DFT results

HSE06 run on tetragonal InZnTiNb (#99) finished: elastic stiffness c13 = 84.28 GPa, elastic stiffness c33 = 192.0 GPa, elastic stiffness c44 = 97.81 GPa, VRH Poisson's ratio = 0.280, vL (polycrystal) = 5.310 km s⁻¹, aggregate shear-wave velocity VS = 2.936 km s⁻¹
HSE06 run on rhombohedral Al2CaB2O7 (#155), 4 GPa finished: calculated band-gap energy = 6.63 eV
HSE06 run on orthorhombic PtNb2Si2 (#71), at the lattice parameters of Nb2NiSi2 finished: calculated band-gap energy = 0.00 eV
HSE06 run on tetragonal GaZn2AgSe4 (#121), +1.2% uniaxial deformation along [110] (remark: without LO-TO splitting) finished: maximum zone-center phonon frequency (no LO-TO splitting) = 249 cm⁻¹
MACE-MPA-0 (machine-learned potential) run on tetragonal CuSc2Mg (#123) (remark: without LO-TO splitting) finished: maximum zone-center phonon frequency (no LO-TO splitting) = 232 cm⁻¹
PBEsol run on tetragonal Be2CdS3 (#119) finished: elastic stiffness c33 = 136.9 GPa, elastic stiffness c44 = 46.49 GPa, VRH Poisson's ratio = 0.294, vL (polycrystal) = 6.101 km s⁻¹, aggregate shear-wave velocity VS = 3.296 km s⁻¹, Debye temperature from elastic constants = 424.0 K
HISS run on SrPtGe3 (I4mm) finished: calculated band-gap energy = 0.00 eV; vs experiment: band gap = 0 eV (BaNiSn3 type, a metal, no gap)
LMBJ run on monoclinic Al2ScYN4 (#12) (remark: doubtful) finished: electron effective mass m* = 0.44 m_0
HSE06 run on AuCd-type PtNb, -0.8% uniaxial deformation along [001] (remark: without LO-TO splitting) finished: maximum zone-center phonon frequency (no LO-TO splitting) = 214 cm⁻¹
r²SCAN+rVV10 run on monoclinic SnSTe (#12) finished: minimum distance from Sn to its nearest neighbors = 2.616 Å, maximum distance from Sn to its first-shell neighbors = 2.905 Å
r2SCAN run on SrTaN2 (R-3m) finished: formation enthalpy = -1.21 eV/atom
PBEsol+DMFT run on rhombohedral CrInO2 (#166), biaxially strained by +1.5% in the (11-20) plane finished: largest long-lived d-shell local moment in the paramagnetic state = 2.930 Bohr magnetons, largest instantaneous d-shell moment m_inst = 3.073 Bohr magnetons
PBEsol run on Mg2Zn4Se5Te (P3) finished: average electronic part of the relative permittivity = 6.601, mean long-wavelength refractive index = 2.569, birefringence (ne − no) = -0.011
HSE06 run on Na3TiF7 (R3m) finished: calculated band-gap energy = 6.32 eV
GFN1-xTB (tight binding) run on InAlP2 (P3m1), -2.25% uniaxial strain along [0001] finished: volume = 23.5 Å³ per atom
LDA run on tetragonal AlMgY2 (#123) finished: volume = 23.7 Å³ per atom
HSE06 run on orthorhombic ZrAl2O5 (#63), biaxially strained by -0.5% in the (001) plane finished: calculated Eg (direct) = 6.654 eV
HSE06 run on monoclinic B3AlN4 (#8) finished: calculated Eg (direct) = 2.874 eV
LDA run on monoclinic WCa2Se5 (#5) (remark: doubtful: it includes the strain energy of another functional's geometry) finished: formation enthalpy = -0.91 eV/atom
AM05 run on rhombohedral Mo4Mn (#166) (remark: not the ground state) finished: magnetization M = 0.16 μ_B/atom
PBEsol run on orthorhombic CaSr3K2Rb2P4 (#42) finished: lowest optical-branch frequency at the BZ center (negative for an imaginary mode) = 28.77 cm⁻¹
GFN1-xTB (tight binding) run on rhombohedral Ga5P2As2Sb (#160) finished: elastic stiffness c44 = 24.61 GPa, VRH Poisson's ratio = 0.308, estimated Vickers hardness (empirical correlation) = 4.054 GPa, vL (polycrystal) = 4.555 km s⁻¹, aggregate shear-wave velocity VS = 2.400 km s⁻¹, Debye temperature from elastic constants = 275.8 K
PBEsol run on tetragonal TiZrAs (#139), 10 GPa (remark: without LO-TO splitting) finished: maximum zone-center phonon frequency (no LO-TO splitting) = 380 cm⁻¹
LDA run on hexagonal ZnCaOS (#186), -0.75% uniaxial deformation along [11-20] finished: volume = 16.4 Å³ per atom
r²SCAN+D3(BJ) run on rhombohedral Hf2PTe2 (#166), at the lattice parameters of Hf2PSe2 (remark: without LO-TO splitting) finished: maximum zone-center phonon frequency (no LO-TO splitting) = 380 cm⁻¹
PET-MAD-S 1.6+D3(BJ) (machine-learned potential) run on half-Heusler RhScTe (remark: without LO-TO splitting) finished: maximum zone-center phonon frequency (no LO-TO splitting) = 223 cm⁻¹
HSE06 run on rhombohedral BaB2PbO6 (#148), biaxially strained by +3% in the (10-10) plane finished: calculated Eg (direct) = 3.862 eV
PET-MAD-S 1.6 (machine-learned potential) run on tetragonal ZnMg2O3 (#139) finished: κl,avg (300 K) = 17.66 W/mK, lattice thermal conductivity perpendicular to the c axis at 300 K = 19.39 W/mK, κl,avg (300 K, no isotope scattering) = 18.31 W/mK
BEEF-vdW run on rhombohedral ScAgNa2Cl6 (#148) finished: K0 = 26 GPa
r²SCAN+D4 run on rhombohedral Ba4As2HBr (#166), biaxially strained by +1.5% in the (0001) plane (remark: without LO-TO splitting) finished: maximum zone-center phonon frequency (no LO-TO splitting) = 653 cm⁻¹
HSE06 run on Ti3NbMoGa3 (P4mm) finished: density of states within about 0.2 eV of the Fermi energy = 0.605 states/eV per atom
AM05 run on monoclinic Ag4SiGeSe5S (#8) finished: calculated band-gap energy = 0.00 eV